Computed values

trigonal Ag2CuAl3 (space group P3m1, trigonal) / DFT-PBEsol / elastic constant C33 223.9 GPa / elastic constant C44 41.73 GPa / Drude plasma energy (mean over directions) 6.792 eV / Drude plasma energy (in the basal plane) 7.041 eV / Drude plasma energy (along c) 6.264 eV / resistivity times mean free path, ρλ (mean over directions) 10.82 10⁻¹⁶ Ω m²
hexagonal ZnMoN2 (space group P63/mmc, hexagonal) / DFT-PBEsol / elastic constant C33 479.8 GPa / elastic constant C44 61.64 GPa / Poisson's ratio (Hill average) 0.318 / longitudinal speed of sound in a polycrystal 7.249 km/s / transverse speed of sound in a polycrystal 3.747 km/s / elastic Debye temperature 586.6 K
rhombohedral CrRu2Pb (space group R-3m, rhombohedral) / DFT-PBEsol / elastic constant C33 367.0 GPa / elastic constant C44 84.53 GPa / highest zone-centre vibration of the computed cell 216.7 cm⁻¹ / largest spin moment on one atom 2.442 μB / Poisson's ratio (Hill average) 0.306 / longitudinal speed of sound in a polycrystal 5.188 km/s
tetragonal ZrNi2Si2 (space group I4/mmm, tetragonal), at 7.5 GPa / DFT-PBEsol / elastic constant C33 337.2 GPa / elastic constant C44 117.1 GPa / Poisson's ratio (Hill average) 0.304 / longitudinal speed of sound in a polycrystal 7.156 km/s / transverse speed of sound in a polycrystal 3.798 km/s / elastic Debye temperature 538.4 K
trigonal Ta2W3C2N3 (space group P3m1, trigonal) / DFT-PBEsol / elastic constant C33 844.9 GPa / elastic constant C44 230.1 GPa / Poisson's ratio (Hill average) 0.233 / longitudinal speed of sound in a polycrystal 6.762 km/s / transverse speed of sound in a polycrystal 3.991 km/s / elastic Debye temperature 602.9 K
trigonal SrMg2N2 (space group P-3m1, trigonal) / DFT-r2SCAN / elastic constant C33 201.7 GPa / elastic constant C44 86.92 GPa / Poisson's ratio (Hill average) 0.195 / longitudinal speed of sound in a polycrystal 7.388 km/s / transverse speed of sound in a polycrystal 4.548 km/s / elastic Debye temperature 615.0 K
tetragonal IrPt4 (space group I4/m, tetragonal) / DFT-HSE06 / elastic constant C33 391.2 GPa / elastic constant C44 63.98 GPa / Poisson's ratio (Hill average) 0.396 / longitudinal speed of sound in a polycrystal 4.232 km/s / transverse speed of sound in a polycrystal 1.754 km/s / elastic Debye temperature 240.2 K
hexagonal Hf3NbC2N2 (space group P-6m2, hexagonal) / DFT-HSE06 / elastic constant C33 622.8 GPa / elastic constant C44 120.5 GPa / Poisson's ratio (Hill average) 0.244 / longitudinal speed of sound in a polycrystal 6.370 km/s / transverse speed of sound in a polycrystal 3.705 km/s / elastic Debye temperature 538.5 K
Ti3Zn (space group P63/mmc) / DFT-PBEsol / elastic constant C33 210.4 GPa / elastic constant C44 53.23 GPa / Poisson's ratio (Hill average) 0.317 / longitudinal speed of sound in a polycrystal 5.803 km/s / transverse speed of sound in a polycrystal 3.005 km/s / elastic Debye temperature 400.4 K
Sn2Ge5Pb (space group R3m) / DFT-PBEsol / elastic constant C33 100.7 GPa / elastic constant C44 23.82 GPa / Poisson's ratio (Hill average) 0.279 / longitudinal speed of sound in a polycrystal 3.757 km/s / transverse speed of sound in a polycrystal 2.080 km/s / elastic Debye temperature 227.3 K
tetragonal Zr4CdGa (space group I422, tetragonal) / DFT-HSE06 / elastic constant C33 137.8 GPa / elastic constant C44 51.82 GPa / Poisson's ratio (Hill average) 0.308 / longitudinal speed of sound in a polycrystal 4.832 km/s / transverse speed of sound in a polycrystal 2.543 km/s / elastic Debye temperature 304.7 K
tetragonal KRbH2F4 (space group I422, tetragonal) / DFT-PBEsol / elastic constant C33 44.90 GPa / elastic constant C44 9.03 GPa / Poisson's ratio (Hill average) 0.301 / longitudinal speed of sound in a polycrystal 3.811 km/s / transverse speed of sound in a polycrystal 2.032 km/s / elastic Debye temperature 277.4 K
Ti3Ir2NiSi3 (space group P-62m) / DFT-PBEsol / elastic constant C33 288.2 GPa / elastic constant C44 92.17 GPa / Poisson's ratio (Hill average) 0.336 / longitudinal speed of sound in a polycrystal 5.906 km/s / transverse speed of sound in a polycrystal 2.935 km/s / elastic Debye temperature 410.4 K
tetragonal ordered MgSe0.4Te0.6 (space group I-4m2, tetragonal) / DFT-HSE06 / elastic constant C33 49.77 GPa / elastic constant C44 20.42 GPa / Poisson's ratio (Hill average) 0.341 / longitudinal speed of sound in a polycrystal 4.113 km/s / transverse speed of sound in a polycrystal 2.020 km/s / elastic Debye temperature 215.9 K
Ge2Sn2S3Se (space group R3m) / DFT-r2SCAN (remark: doubtful: it relaxed to a cell whose proportions differ from the given one's by over 8%) / elastic constant C33 18.20 GPa / elastic constant C44 25.78 GPa / Poisson's ratio (Hill average) 0.248 / longitudinal speed of sound in a polycrystal 3.187 km/s / transverse speed of sound in a polycrystal 1.844 km/s / elastic Debye temperature 210.6 K
Y4PdZn (space group P4/mmm) / DFT-HSE06 / elastic constant C33 79.72 GPa / elastic constant C44 33.18 GPa / Poisson's ratio (Hill average) 0.264 / longitudinal speed of sound in a polycrystal 4.253 km/s / transverse speed of sound in a polycrystal 2.410 km/s / elastic Debye temperature 267.6 K
tetragonal LuNiSiN (space group P4/nmm, tetragonal) / DFT-PBEsol / elastic constant C33 345.1 GPa / elastic constant C44 102.2 GPa / Poisson's ratio (Hill average) 0.301 / longitudinal speed of sound in a polycrystal 5.530 km/s / transverse speed of sound in a polycrystal 2.951 km/s / elastic Debye temperature 419.8 K
tetragonal CaPd5Si (space group P4/mmm, tetragonal) / DFT-PBEsol / elastic constant C33 196.6 GPa / elastic constant C44 48.16 GPa / Poisson's ratio (Hill average) 0.341 / longitudinal speed of sound in a polycrystal 4.805 km/s / transverse speed of sound in a polycrystal 2.358 km/s / elastic Debye temperature 313.4 K
rhombohedral Hf3Te5Se (space group R3, rhombohedral) / rVV10 / elastic constant C33 38.40 GPa / elastic constant C44 12.60 GPa / Poisson's ratio (Hill average) 0.225
tetragonal Zr2PdIrCu2In2 (space group P-4m2, tetragonal) / DFT-PBEsol / elastic constant C33 177.9 GPa / elastic constant C44 64.21 GPa / Poisson's ratio (Hill average) 0.382 / longitudinal speed of sound in a polycrystal 4.478 km/s / transverse speed of sound in a polycrystal 1.956 km/s / elastic Debye temperature 257.3 K
BaLa2O2 (space group I4/mmm) / HISS / elastic constant C33 46.95 GPa / elastic constant C44 2.50 GPa / Poisson's ratio (Hill average) 0.323
LaRu2In2B (space group P4/mmm) / DFT-HSE06 / elastic constant C33 212.5 GPa / elastic constant C44 76.09 GPa / Poisson's ratio (Hill average) 0.225 / longitudinal speed of sound in a polycrystal 5.403 km/s / transverse speed of sound in a polycrystal 3.219 km/s / elastic Debye temperature 400.9 K
Mg3ZnSe4 (space group P4/mmm) / DFT-PBEsol / elastic constant C33 129.4 GPa / elastic constant C44 43.05 GPa / Poisson's ratio (Hill average) 0.234 / longitudinal speed of sound in a polycrystal 5.172 km/s / transverse speed of sound in a polycrystal 3.049 km/s / elastic Debye temperature 372.1 K
hexagonal HfNi6Ge (space group P-6m2, hexagonal) / DFT-PBEsol / elastic constant C33 347.3 GPa / elastic constant C44 49.56 GPa / Poisson's ratio (Hill average) 0.351 / longitudinal speed of sound in a polycrystal 5.265 km/s / transverse speed of sound in a polycrystal 2.525 km/s / elastic Debye temperature 371.9 K
tetragonal Ca4ZnO5 (space group I4, tetragonal) / DFT-PBEsol / elastic constant C33 183.3 GPa / elastic constant C44 70.93 GPa / Poisson's ratio (Hill average) 0.257 / longitudinal speed of sound in a polycrystal 7.176 km/s / transverse speed of sound in a polycrystal 4.106 km/s / elastic Debye temperature 580.3 K
tetragonal MgY2Rh (space group P4/mmm, tetragonal) / DFT-HSE06 / elastic constant C33 59.58 GPa / elastic constant C44 31.36 GPa / Poisson's ratio (Hill average) 0.319 / longitudinal speed of sound in a polycrystal 4.209 km/s / transverse speed of sound in a polycrystal 2.170 km/s / elastic Debye temperature 251.6 K
tetragonal CaZnGa3 (space group I-4m2, tetragonal) / HSE12 / elastic constant C33 143.9 GPa / elastic constant C44 47.75 GPa / Poisson's ratio (Hill average) 0.207 / longitudinal speed of sound in a polycrystal 4.735 km/s / transverse speed of sound in a polycrystal 2.879 km/s / elastic Debye temperature 351.9 K
tetragonal Sc3Au2Zn (space group P4/mmm, tetragonal) / DFT-r2SCAN / elastic constant C33 130.4 GPa / elastic constant C44 59.58 GPa / Poisson's ratio (Hill average) 0.310 / longitudinal speed of sound in a polycrystal 4.321 km/s / transverse speed of sound in a polycrystal 2.265 km/s / elastic Debye temperature 282.5 K
trigonal TiW3S5Te3 (space group P3m1, trigonal) / HSE06+D3(BJ) / elastic constant C33 95.36 GPa / elastic constant C44 27.36 GPa / Poisson's ratio (Hill average) 0.252
tetragonal RuCoNi2Si8 (space group P4/mmm, tetragonal) / DFT-PBEsol / elastic constant C33 218.8 GPa / elastic constant C44 84.88 GPa / Poisson's ratio (Hill average) 0.355 / longitudinal speed of sound in a polycrystal 6.823 km/s / transverse speed of sound in a polycrystal 3.235 km/s / elastic Debye temperature 457.5 K
rhombohedral NaLa2NbO6 (space group R3, rhombohedral) / DFT-PBEsol / elastic constant C33 73.80 GPa / elastic constant C44 43.58 GPa / Poisson's ratio (Hill average) 0.232 / longitudinal speed of sound in a polycrystal 4.717 km/s / transverse speed of sound in a polycrystal 2.786 km/s / elastic Debye temperature 381.0 K
rhombohedral TaW6 (space group R-3m, rhombohedral) / DFT-PBEsol / elastic constant C33 492.2 GPa / elastic constant C44 156.4 GPa / Poisson's ratio (Hill average) 0.292 / longitudinal speed of sound in a polycrystal 5.136 km/s / transverse speed of sound in a polycrystal 2.783 km/s / elastic Debye temperature 367.6 K